r²SCAN+rVV10 gives the reaction O-H* + MoOCl4 → O-MoCl4(OH)* on methylated amorphous SiO2 with 2.8 × 10¹⁴ Si-CH3/cm² and 1.4 × 10¹⁴ OH/cm² (SiOCH model) (cell footprint 1.45 nm²) (remark: one patch of a glass that a learned potential made; the slab may have a lower form) a length of the new H-O bond in the product of 0.97 Å and a length of the new Mo-O bond in the product of 1.85 Å.
r²SCAN+rVV10 gives the reaction EtOH → OEt* + H* (by O-H scission; EtOH = ethanol) on amorphous HfO2 with 6.7×10¹⁴ OH/cm² (cell footprint 1.19 nm²) (remark: one patch of a glass that a learned potential made) a length of the new H-O bond in the product of 0.97 Å and a length of the new O-Hf bond in the product of 2.01 Å.
r²SCAN+rVV10 gives the reaction EtSH → SEt* + H* (by S-H scission; EtSH = ethanethiol) on amorphous Al2O3 with 7.2 OH per nm² (1.11 nm² cell) (remark: one patch of a glass that a learned potential made; the slab has a lower form) a length of the new H-O bond in the product of 1.02 Å and a length of the new S-Al bond in the product of 2.30 Å.